Computed values

barium calcium carbonate (BaCa(CO<sub>3</sub>)<sub>2</sub>) (R-3) / DFT (PBEsol) / net magnetic moment μ 0.0 μB/atom
Ba<sub>2</sub>CuPO (P6<sub>3</sub>/mmc) / r2SCAN meta-GGA / net magnetic moment μ 0.0 μB/atom
K<sub>2</sub>AgBi (P6<sub>3</sub>/mmc) / r2SCAN+rVV10 / net magnetic moment μ 0.0 μB/atom
BaGeSe<sub>3</sub> (Cmc2<sub>1</sub>) / r2SCAN+rVV10 / net magnetic moment μ 0.0 μB/atom
double perovskite Sr<sub>2</sub>LaBiO<sub>6</sub> / r2SCAN meta-GGA / net magnetic moment μ 0.0 μB/atom
Ta8Ni8GeSi7 (Pm) / r2SCAN meta-GGA / net magnetic moment μ 0.0 μB/atom
BiHgO<sub>2</sub>Br (P2<sub>1</sub>/m) / r2SCAN+D4 / net magnetic moment μ 0.0 μB/atom
TiTa<sub>2</sub> (I4/mmm) / DFT (PBE) / net magnetic moment μ 0.0 μB/atom
CaCdZn4 (P-6m2) / r2SCAN meta-GGA / net magnetic moment μ 0.0 μB/atom
NaLiUO<sub>4</sub> (Pnma) / r2SCAN meta-GGA / net magnetic moment μ 0.0 μB/atom
CaLa<sub>4</sub>Ti<sub>4</sub>O<sub>15</sub> (P-3c1) / r2SCAN meta-GGA / net magnetic moment μ 0.0 μB/atom
LaNiBH (P4/nmm) / r2SCAN+rVV10 (remark: the magnetic order is undecided) / net magnetic moment μ 0.1 μB/atom